AlN(10-10) surface with one terminal Al-F bond per top-layer Al and one terminal N-H bond per top-layer N, etch step *AlF + HCl(g) → *AlF-Cl + H (on 1 N) (HCl splitting its H-Cl bond), 0.93 nm² cell
functional: RPBE//r2SCAN+rVV10
remark: not checked against measurements
adsorption energy before reaction (negative if bound): 0.00 eV
reaction energy (from the separated reactants to the product): 1.36 eV

gas-phase protolysis Rh(cod)Cp + CH3OH → Rh(CH3O)(cod) + CpH, cod: 1,5-cyclooctadiene
functional: transition-state theory with Eckart tunneling on PBE0-D3(BJ)//ωB97X-D3(BJ)
remark: the same calculation in ωB97M-V missed its lab check on rates
log10 of the rate constant in cm³ molecule⁻¹ s⁻¹ (100 °C, high-pressure limit): -31.3
log10 of the rate constant in cm³ molecule⁻¹ s⁻¹ (200 °C, high-pressure limit): -27.0
log10 of the rate constant in cm³ molecule⁻¹ s⁻¹ (300 °C, high-pressure limit): -24.7
log10 of the rate constant in cm³ molecule⁻¹ s⁻¹ (400 °C, high-pressure limit): -23.2

wurtzite GaN alloyed with Zn at 8.33% of the metal sites and O at 8.33% of the non-metal sites, stress-free, one quasi-random Ga44Zn4N44O4 cell
functional: hybrid DFT (HSE06)
remark: this method missed its lab check
calculated band gap (counting any defect levels): 3.0 eV

amorphous 2:1:1 indium-gallium-zinc oxide, hydroxyl's O at interstitial H (charge +1)
functional: LAK with a full core hole on r2SCAN geometries
remark: such values missed their lab check; a learned potential made the glass; some sites aren't minima in HSE06; some sites include a lasting rearrangement of the glass
onset of the O K-edge absorption (where the cross-section reaches 0.25 Mb, with 1 eV broadening, calibrated to ZnO's measured peak, mean over 16 sites): 533.49 eV
onset of the O K-edge absorption (where the cross-section reaches 0.25 Mb, with 1 eV broadening, calibrated to ZnO's measured peak, lowest of 16 sites): 532.90 eV
onset of the O K-edge absorption (where the cross-section reaches 0.25 Mb, with 1 eV broadening, calibrated to ZnO's measured peak, highest of 16 sites): 534.36 eV
scatter (1σ) of the onset of the O K-edge absorption (over 16 sites): 0.42 eV
centroid of the O K-edge absorption (over 528 to 548 eV, with 1 eV broadening, calibrated to ZnO's measured peak, mean over 16 sites): 539.36 eV
centroid of the O K-edge absorption (over 528 to 548 eV, with 1 eV broadening, calibrated to ZnO's measured peak, lowest of 16 sites): 538.94 eV

clean copper (111) surface, reaction [C5H7O2]* + Hf(NEtMe)4 → NEtMe* + [C5H7O2]Hf(NEtMe)3* (Hf(NEtMe)4 = tetrakis(ethylmethylamido)hafnium) at a full inhibitor layer of acetylacetone (enol) (bound by Hacac → C5H7O2* + ½ H2; 2.7 per nm²), 1.48 nm² cell
functional: rev-vdW-DF2//r2SCAN+rVV10
remark: not checked against measurements; from a constrained structure, not a true saddle
transition-state energy (relative to the separated reactants): 0.07 eV
activation barrier (from the adsorbed state): 0.98 eV

m-HfO2, nitrogen in an interstitial position (N_{i}), charge 0, at a 3-fold site of O, C1 symmetry, local vibrational mode: the only one, mainly a stretch of O-N
functional: DFT (r2SCAN)
remark: its lab check passed, but had no case like this
isotope shift of the harmonic wavenumber (¹⁵N in place of ¹⁴N at the defect's N): -16.1 cm-1
isotope shift of the harmonic wavenumber (¹⁸O in place of ¹⁶O at an O 1.40 Å from the defect's N): -28.3 cm-1

monolayer of MoS2, then modified (added O: 5.7 per nm²), recoil ejection of MoO6S from the surface, kick along the outward normal to the group MoO6S as a whole, which has 1 Mo-O bond to the surface and whose Mo lies 2.66 Å below the highest atom, 1.40 nm² cell at 0 K
functional: r2SCAN molecular dynamics
remark: not checked against measurements
outward kinetic energy left to the MoO6S once it has escaped (estimated after a recoil of 2.657 eV): 0.29 eV
outward kinetic energy left to the MoO6S once it has escaped (estimated after a recoil of 4.429 eV): 1.85 eV

monoclinic (P21/c) HfO2 with Al on 6.25% of the cation sites and compensating vacancies on 1.56% of the O sites, clamped to the polar phase's (111) plane at -1% biaxial strain, in its own lowest orientation, one quasi-random Hf30Al2O63 cell
functional: HSE06 on r2SCAN+rVV10 geometries
remark: not checked against measurements; the monoclinic phase is strongly distorted
highest filled level relative to the polar Pca21 film's (aligned at the anions): -0.14 eV
lowest empty level relative to the polar Pca21 film's (aligned at the anions): 0.37 eV

amorphous 1:2:1 indium-gallium-zinc oxide, H atom (neighbours Zn at 1.71 Å (which has 3 O), Zn at 1.71 Å (3 O); nearest O at 2.83 and 2.86 Å) at an O vacancy holding two H (charge +2; as one H on metal and a hydroxyl; the missing O was bonded to 1 Ga and 3 Zn; nearest metals Zn at 1.8 Å, Zn at 1.9 Å, Zn at 2.1 Å, Ga at 2.4 Å and In at 3.4 Å)
functional: HSE06 on r2SCAN geometries
remark: such values missed their lab check, which had only other elements; a learned potential made the glass
quadrupole coupling C_Q of ²H: 0.047 MHz
field-gradient asymmetry η: 0.76

second transition state in the aqueous cleavage of the Si-O bond of Si(CH3)(OH)2-OSi(OH)3 (a cluster model of a low-k organosilicate) by HF2⁻, 3 further explicit waters, etchant at 1 mol/L, associative path; at this point: H transfer
functional: ωB97M-V/SMD//B3LYP-D4
Si-O Wiberg bond order (bond to the leaving group): 0.39
intrinsic atomic orbital charge on the central Si: 1.83 e
intrinsic atomic orbital charge on the leaving O: -0.93 e

a-Si3N4 surface bearing 4.3 NH2 groups and 4.3 NH groups per nm², reaction N-H* + Ru(cymene)(chd) → N-Ru(chd)(cymene·H)* (Ru(cymene)(chd) = (1,3-cyclohexadiene)(p-cymene)ruthenium), 1.16 nm² cell
functional: rev-vdW-DF2//r2SCAN+rVV10
remark: not checked against measurements; its edge-sharing tetrahedra may be unusually reactive; one patch of a glass that a learned potential made; the slab has a lower form
reaction energy (from the separated reactants to the adsorbed products): 0.49 eV

interstitial hydrogen near the Si(001)/SiO2 interface (model 2), 0.1 Å into the Si from interface 2, bonded to 2 Si at charge +1, bonded to 1 Si at charge -1
functional: hybrid DFT (HSE06)
remark: one site in one model; this method missed its lab check
transition level above valence band of Si (+1/0): 0.63 eV
transition level below conduction band of Si (+1/0): 0.49 eV
transition level above valence band of amorphous SiO2 (+1/0): 4.36 eV
transition level below conduction band of amorphous SiO2 (+1/0): 3.11 eV

diamond cubic Si (space group Fd-3m), vacancy of Si next to interstitial Cl, net spin 1 μB at charge +2 and 0 μB at charge +1
functional: HISS
remark: may be a broken-symmetry spin state; this method missed its lab check
transition level above valence band (+2/+1): 0.27 eV
transition level below conduction band (+2/+1): 1.15 eV

amorphous In-Zn oxide (In:Zn = 1:5), Zn atom (neighbours O at 1.94, 1.95, 1.96 and 2.09 Å; nearest metal Zn at 2.91 Å; 2.46 Å from the defect) at interstitial H (charge +1; as a hydroxyl; nearest metals Zn at 2.4 Å, Zn at 2.5 Å, Zn at 2.5 Å, Zn at 2.6 Å and Zn at 2.7 Å)
functional: DFT (r2SCAN)
remark: not checked against measurements; a learned potential made the glass; includes a lasting rearrangement of the glass; without the cell's charged background, about 0.2 eV higher per unit of positive charge; with the core hole its sign may differ
initial-state Zn 1s binding-energy shift (relative to its element's mean in the defect-free film): 0.02 eV
initial-state Zn 1s binding-energy shift (relative to the same atom without the defect): 0.29 eV

rutile O2Sn, titanium-on-tin substitution (Ti_{Sn}), neutral, 1e20 defects/cm³
functional: PBEsol (partly with r2SCAN force constants) + T-matrix and Boltzmann transport
remark: the same calculation in r2SCAN missed its lab check
mean phonon-defect scattering rate from the force-constant change alone (1.5 THz): 0.11 ns⁻¹
mean phonon-defect scattering rate from the force-constant change alone (2 THz): 0.71 ns⁻¹
mean phonon-defect scattering rate from the force-constant change alone (3 THz): 36 ns⁻¹
mean phonon-defect scattering rate from the force-constant change alone (4 THz): 27 ns⁻¹
mean phonon-defect scattering rate from the force-constant change alone (6 THz): 18 ns⁻¹
mean phonon-defect scattering rate from the force-constant change alone (8 THz): 68 ns⁻¹

cubic AsIn (space group F-43m), scandium-on-indium substitution (Sc_{In}), neutral
functional: hybrid DFT (HSE06)
distance from Sc to As (the 4 nearest As): 2.64 Å
stretching force constant between Sc and As (the 4 nearest As): 5.4 eV/Å²

α-quartz O2Si, arsenic-on-oxygen substitution (As_{O}), net spin 0 μB at charge +1 and 1 μB at charge 0
functional: DD-r2SCAN
remark: the spin is unsure; a lower electronic state was found; a lower state was found; such values missed their lab check
emission width at 0 K (electron capture at charge +1): 0.59 eV
emission width at 0 K (hole capture at charge 0): 0.56 eV

amorphous In-Ga-Zn oxide (In:Ga:Zn = 1:4:1), O atom (bonded to 3 Ga at 1.88 to 2.02 Å), defect-free, quenched sample 1
functional: HSE06 on r2SCAN geometries
remark: such values missed their lab check; a learned potential made the glass
quadrupole coupling C_Q of ¹⁷O: 4.69 MHz

gaseous H2SO4, name: sulfuric acid
functional: ωB97M-V without VV10//ωB97X-D3(BJ)
dipole moment: 3.18 D

α-Ge, silicon–nitrogen defect pair (Si_{Ge}–N_{Ge}), net spin 1 μB at charge 0 and 0 μB at charge -1
functional: DFT (r2SCAN)
mass-weighted displacement ΔQ between the charge states (0/-1): 3.43 amu^½ Å
largest displacement of an atom between the charge states (0/-1): 0.29 Å

gas-phase dissociation TaCl4(NHtBu)⁻ → TaCl4⁻ + NHtBu
functional: ωB97M-V//ωB97X-D3(BJ)
remark: not checked against measurements; a ground state's spin is unsure
dissociation energy at 0 K: 3.76 eV

the gas-phase reaction SiBr4 + NH3 → SiBr3(NH2) + HBr
functional: ωB97M(2)//PBE0-D3(BJ)
remark: not checked against measurements; the barrier from the reactants' complex may be much higher
activation enthalpy at 298 K (one step, from separated reactants): 59.1 kJ/mol

gaseous SiCl2(OEt), name: dichloro(ethoxo)silicon
functional: ωB97X-D3(BJ)
shortest Si-Cl distance (center to ligand): 2.045 Å
longest Si-Cl distance (center to ligand): 2.063 Å
Si-O distance: 1.625 Å
Cl-Si-Cl angle: 110 degrees
smallest Cl-Si-O angle: 107 degrees
largest Cl-Si-O angle: 110 degrees

amorphous InGaZnO4, hydroxyl's O at interstitial H (charge -1; with two electrons trapped on metals)
functional: LAK ΔSCF on r2SCAN geometries
remark: a learned potential made the glass; without the cell's charged background, about 0.2 eV higher per unit of positive charge; some sites may ionize in a larger cell; some sites aren't minima in HSE06; most sites include a lasting rearrangement of the glass; most sites are probably less stable than at charge +1
core-level O 1s binding-energy shift (relative to its element's mean in the defect-free film, mean over 63 sites): 1.21 eV
core-level O 1s binding-energy shift (relative to its element's mean in the defect-free film, lowest of 63 sites): 0.07 eV
core-level O 1s binding-energy shift (relative to its element's mean in the defect-free film, highest of 63 sites): 2.33 eV
core-level O 1s binding-energy shift (relative to its element's mean in the defect-free film, mean over the 4 sites where it's bonded to 2 Ga): 1.59 eV
core-level O 1s binding-energy shift (relative to its element's mean in the defect-free film, mean over the 3 sites where it's bonded to 2 Ga and 1 Zn): 1.13 eV
core-level O 1s binding-energy shift (relative to its element's mean in the defect-free film, mean over the 7 sites where it's bonded to 1 Ga and 1 Zn): 0.93 eV

zircon-type HfO4Si, hydrogen in an interstitial position (H_{i}), charge -1, C2h symmetry, atom: the defect's H, with 2 Si as neighbours
functional: DFT (r2SCAN)
bond angle Si-H-Si: 180 degrees

atomic nitrogen overlayer on ZrSi2(021) (Si termination, c < a < b), 0.92 nm² cell
functional: RPBE//rev-vdW-DF2
remark: not checked against measurements
mean formation energy per adsorbate (1.1 per nm², against N2(g)): -0.73 eV
mean formation energy per adsorbate (4.4 per nm², against N2(g)): -0.62 eV

amorphous 1:3:6 indium-gallium-zinc oxide, Ga atom (bonded to 5 O; to 4 O without the defect; 2.36 Å from the defect) at an O vacancy holding two H (charge +2; as one H on metal and a hydroxyl; the missing O was bonded to 1 In, 1 Ga and 1 Zn; nearest metals Ga at 2.1 Å, Zn at 2.5 Å, In at 2.7 Å, Zn at 3.3 Å and Ga at 3.5 Å)
functional: DFT (r2SCAN)
remark: such values missed their lab check; a learned potential made the glass
quadrupole coupling C_Q of ⁷¹Ga: 26.2 MHz
field-gradient asymmetry η: 0.26

gas-phase reaction Bi(NCO)3 → Bi(NCO)2 + NCO
functional: CCSD(T)//PBE0-D3(BJ)
remark: not checked against measurements
bond dissociation enthalpy at 298 K: 295.0 kJ/mol

the reaction dmpd* → CH3C(CH)CHC(CH2)CH3* + H* on Ru(10-15), dmpd: 2,4-dimethylpentadienyl
functional: RPBE//rev-vdW-DF2
activation barrier from the adsorbed reactant: 0.77 eV

cleavage of the SiH(OH)-Si backbond by OH⁻ in water on an edge of the H-capped Si10 cage model of Si(100), 3 further explicit waters, etchant at 1 mol/L, associative path
functional: r2SCAN-D4/SMD//B3LYP-D4
remark: this method missed its lab check
Gibbs energy of the product complex relative to the separated reactants (25 °C): -81.7 kJ/mol

gas-phase ion-pair formation e⁻ + GaMe2(OH2) → GaMe(OH2)⁺ + CH3⁻ + e⁻
functional: r2SCAN-D4//ωB97X-D3(BJ)
remark: not checked against measurements
thermochemical threshold energy at 0 K: 8.47 eV

B_Al–Sc_Al defect pair at the (10-10) 180° domain wall in wurtzite AlN, the zigzag inversion boundary IDB*, charge 0, defect at (0.333, 0.667, 0) and (-0.333, 0.333, -0.5) of the non-polar parent's cell, one defect per 93 Å² of wall, wall moving held flat
functional: HSE06 on r2SCAN+rVV10 geometries
remark: not checked against measurements
highest overall climb for the wall to pass the defect (easier direction): 3.200 eV
highest overall climb for the wall to pass the defect (harder direction): 3.324 eV
barrier for the same area of wall without the defect: 3.071 eV